At the PBEsol on r²SCAN+rVV10 geometries level, perovskite CaTiO3 with 2 Na for Ca and 2 Ta for Ti in 8 formula units (one quasi-random cell, stress-free, space group P1, pseudocubic axes a ≤ b ≤ c) (remark: this method missed its lab check) shows an optical dielectric constant ε_opt (E ∥ a) of 5.88, a bb component of the electronic dielectric tensor of 5.87 and an optical-frequency dielectric constant for E ∥ c of 5.67. At the PBEsol on r²SCAN+rVV10 geometries level, rock-salt BaO with 4 Ca for Ba in 16 formula units (one quasi-random cell, stress-free, space group P1, pseudocubic axes a ≤ b ≤ c) (remark: this method missed its lab check) shows an optical dielectric constant ε_opt (E ∥ a) of 4.26, a bb component of the electronic dielectric tensor of 4.25 and an optical-frequency dielectric constant for E ∥ c of 4.26. At the DFT-LDA level, Nd/Al co-doped CaTiO3 perovskite (4 Nd replacing Ca and 4 Al replacing Ti per 8 f.u.) (one quasi-random cell, stress-free, space group P1, pseudocubic axes a ≤ b ≤ c) (remark: the same calculation in PBEsol on the r2SCAN+rVV10 structure missed its lab check) shows an optical dielectric constant ε_opt (E ∥ a) of 5.16, a bb component of the electronic dielectric tensor of 5.18 and an optical-frequency dielectric constant for E ∥ c of 5.25. At the GGA-PBEsol level, Nb/N co-doped SrZrO3 perovskite (1 Nb replacing Zr and 1 N replacing O per 8 f.u.) (lowest arrangement found, stress-free, space group P1, pseudocubic axes a ≤ b ≤ c) (remark: the same calculation in PBEsol on the r2SCAN+rVV10 structure missed its lab check) shows an optical dielectric constant ε_opt (E ∥ a) of 4.81, a bb component of the electronic dielectric tensor of 4.84 and an optical-frequency dielectric constant for E ∥ c of 4.99. At the PBEsol on r²SCAN+rVV10 geometries level, In/P co-substituted rutile TiO2 (1 In and 1 P per 16 f.u., each replacing one Ti) (lowest arrangement found, stress-free, space group Cm, the ideal rutile cell's axes a ≤ b) (remark: this method missed its lab check) shows an optical dielectric constant ε_opt (E ∥ a) of 6.70, a bb component of the electronic dielectric tensor of 6.70 and an optical-frequency dielectric constant for E ∥ c of 8.08. At the DFT-LDA level, rock-salt MgO with 1 Al for Mg and 1 Li for Mg in 16 formula units (lowest arrangement found, stress-free, space group I4/mmm, pseudocubic axes a ≤ b ≤ c) (remark: the same calculation in PBEsol on the r2SCAN+rVV10 structure missed its lab check) shows an optical dielectric constant ε_opt (E ∥ a) of 3.11, a bb component of the electronic dielectric tensor of 3.11 and an optical-frequency dielectric constant for E ∥ c of 3.11. According to PBEsol on r²SCAN+rVV10 geometries, Ba-alloyed RP Sr5Ti4O13 (2 Sr → Ba per 2 f.u.) (lowest arrangement found, stress-free, space group Cm, the ideal Ruddlesden-Popper cell's axes a ≤ b) (remark: this method missed its lab check) has an optical dielectric constant ε_opt (E ∥ a) of 5.91, a bb component of the electronic dielectric tensor of 5.91 and an optical-frequency dielectric constant for E ∥ c of 5.71. At the PBEsol on r²SCAN+rVV10 geometries level, Y/F co-doped BaZrO3 perovskite (1 Y replacing Zr and 1 F replacing O per 8 f.u.) (lowest arrangement found, stress-free, space group Cm, pseudocubic axes a ≤ b ≤ c) (remark: this method missed its lab check) shows an optical dielectric constant ε_opt (E ∥ a) of 4.70, a bb component of the electronic dielectric tensor of 4.79 and an optical-frequency dielectric constant for E ∥ c of 4.79. According to PBEsol on r²SCAN+rVV10 geometries, NaTaO3 (perovskite) ((110) film at +2% biaxial strain, space group Pna21, pseudocubic axes a ≤ b) (remark: this method missed its lab check) has an optical dielectric constant ε_opt (E ∥ a) of 5.28, a bb component of the electronic dielectric tensor of 5.28 and an optical-frequency dielectric constant for E ∥ c of 5.23. According to DFT-LDA, rock-salt MgO with 1 Zr on Mg sites and 1 Mg vacancy in a 16-formula-unit supercell (lowest arrangement found, stress-free, space group I4/mmm, pseudocubic axes a ≤ b ≤ c) (remark: the same calculation in PBEsol on the r2SCAN+rVV10 structure missed its lab check) has an optical dielectric constant ε_opt (E ∥ a) of 3.30, a bb component of the electronic dielectric tensor of 3.30 and an optical-frequency dielectric constant for E ∥ c of 3.29. At the GGA-PBEsol level, anatase TiO2:Dy,H (1 Dy replacing Ti, 1 interstitial H, 16-formula-unit cell) (lowest arrangement found, stress-free, space group Pm, the ideal anatase cell's axes a ≤ b) (remark: the same calculation in PBEsol on the r2SCAN+rVV10 structure missed its lab check) shows an optical dielectric constant ε_opt (E ∥ a) of 6.38, a bb component of the electronic dielectric tensor of 6.49 and an optical-frequency dielectric constant for E ∥ c of 5.95. At the DFT-LDA level, a coherent periodic TiO2/ZrO2 multilayer in the anatase structure with (100)-oriented layers (3 and 1 cation planes in turn, stress-free, space group P21/m, the ideal anatase cell's axes) (remark: the same calculation in PBEsol on the r2SCAN+rVV10 structure missed its lab check) shows an optical dielectric constant ε_opt (E ∥ a) of 6.29, a bb component of the electronic dielectric tensor of 6.17 and an optical-frequency dielectric constant for E ∥ c of 5.72. According to DFT-LDA, perovskite BaTiO3 with 1 Bi for Ba and 1 Sc for Ti in 8 formula units (one quasi-random cell, stress-free, space group R3m, pseudocubic axes a ≤ b ≤ c) (remark: the same calculation in PBEsol on the r2SCAN+rVV10 structure missed its lab check) has an optical dielectric constant ε_opt (E ∥ a) of 6.01, a bb component of the electronic dielectric tensor of 6.01 and an optical-frequency dielectric constant for E ∥ c of 6.01. According to PBEsol on r²SCAN+rVV10 geometries, perovskite CaTiO3 with 6 Nd for Ca and 6 Al for Ti in 8 formula units (one quasi-random cell, stress-free, space group Pm, pseudocubic axes a ≤ b ≤ c) (remark: this method missed its lab check) has an optical dielectric constant ε_opt (E ∥ a) of 4.88, a bb component of the electronic dielectric tensor of 4.90 and an optical-frequency dielectric constant for E ∥ c of 4.87. At the GGA-PBEsol level, (K,Nb)-substituted perovskite BaTiO3 with 2 K_Ba and 2 Nb_Ti in a 8-f.u. cell (one quasi-random cell, stress-free, space group Cm, pseudocubic axes a ≤ b ≤ c) (remark: the same calculation in PBEsol on the r2SCAN+rVV10 structure missed its lab check) shows an optical dielectric constant ε_opt (E ∥ a) of 6.00, a bb component of the electronic dielectric tensor of 6.00 and an optical-frequency dielectric constant for E ∥ c of 5.63. At the PBEsol on r²SCAN+rVV10 geometries level, Sr/Hf co-doped BaTiO3 perovskite (4 Sr replacing Ba and 4 Hf replacing Ti per 8 f.u.) (one quasi-random cell, stress-free, space group P1, pseudocubic axes a ≤ b ≤ c) (remark: this method missed its lab check) shows an optical dielectric constant ε_opt (E ∥ a) of 5.18, a bb component of the electronic dielectric tensor of 5.16 and an optical-frequency dielectric constant for E ∥ c of 5.17. According to GGA-PBEsol, Ruddlesden-Popper Sr5Zr4O13 (stress-free, space group Cmc21, the ideal Ruddlesden-Popper cell's axes a ≤ b) (remark: the same calculation in PBEsol on the r2SCAN+rVV10 structure missed its lab check) has an optical dielectric constant ε_opt (E ∥ a) of 4.51, a bb component of the electronic dielectric tensor of 4.51 and an optical-frequency dielectric constant for E ∥ c of 4.46. At the PBEsol on r²SCAN+rVV10 geometries level, Sn-alloyed RP Sr4Ti3O10 (2 Ti → Sn per 2 f.u.) (lowest arrangement found, stress-free, space group Cmce, the ideal Ruddlesden-Popper cell's axes a ≤ b) (remark: this method missed its lab check; the Ruddlesden-Popper cell can't hold tilts that may lower it; functionals give different space groups) shows an optical dielectric constant ε_opt (E ∥ a) of 5.13, a bb component of the electronic dielectric tensor of 5.13 and an optical-frequency dielectric constant for E ∥ c of 4.94. At the PBEsol on r²SCAN+rVV10 geometries level, perovskite PbTiO3 with 2 Zr for Ti in 8 formula units (one quasi-random cell, stress-free, space group P4mm, pseudocubic axes a ≤ b ≤ c) (remark: this method missed its lab check; functionals give different forms of the perovskite cell) shows an optical dielectric constant ε_opt (E ∥ a) of 6.89, a bb component of the electronic dielectric tensor of 6.89 and an optical-frequency dielectric constant for E ∥ c of 6.44. According to GGA-PBEsol, perovskite-phase BaZrO3 with 1 aluminum and 1 niobium co-substituted for zirconium in every 8 formula units (lowest arrangement found, stress-free, space group Pm-3m, pseudocubic axes a ≤ b ≤ c) (remark: the same calculation in PBEsol on the r2SCAN+rVV10 structure missed its lab check; its symmetry isn't settled) has an optical dielectric constant ε_opt (E ∥ a) of 5.00, a bb component of the electronic dielectric tensor of 5.00 and an optical-frequency dielectric constant for E ∥ c of 5.00. According to GGA-PBEsol, a (001) superlattice of anatase TiO2 and HfO2 (5 and 1 cation planes in turn, stress-free, space group C2, the ideal anatase cell's axes a ≤ b) (remark: the same calculation in PBEsol on the r2SCAN+rVV10 structure missed its lab check; its symmetry isn't settled) has an optical dielectric constant ε_opt (E ∥ a) of 6.36, a bb component of the electronic dielectric tensor of 6.36 and an optical-frequency dielectric constant for E ∥ c of 5.74. According to PBEsol on r²SCAN+rVV10 geometries, perovskite SrZrO3 with 1 Y for Zr and 1 F for O in 8 formula units (lowest arrangement found, stress-free, space group P1, pseudocubic axes a ≤ b ≤ c) (remark: this method missed its lab check) has an optical dielectric constant ε_opt (E ∥ a) of 4.42, a bb component of the electronic dielectric tensor of 4.53 and an optical-frequency dielectric constant for E ∥ c of 4.53. According to GGA-PBEsol, vacancy-containing BaZrO3 perovskite (1 Zr-site and 2 O-site vacancies in 8 formula units) (lowest arrangement found, stress-free, space group Pm, pseudocubic axes a ≤ b ≤ c) (remark: the same calculation in PBEsol on the r2SCAN+rVV10 structure missed its lab check; its symmetry isn't settled) has an optical dielectric constant ε_opt (E ∥ a) of 4.62, a bb component of the electronic dielectric tensor of 4.63 and an optical-frequency dielectric constant for E ∥ c of 4.63. According to DFT-LDA, perovskite-phase SrHfO3 with 1 lanthanum and 1 sodium co-substituted for strontium in every 8 formula units (lowest arrangement found, stress-free, space group Pm, pseudocubic axes a ≤ b ≤ c) (remark: the same calculation in PBEsol on the r2SCAN+rVV10 structure missed its lab check) has an optical dielectric constant ε_opt (E ∥ a) of 4.46, a bb component of the electronic dielectric tensor of 4.50 and an optical-frequency dielectric constant for E ∥ c of 4.49.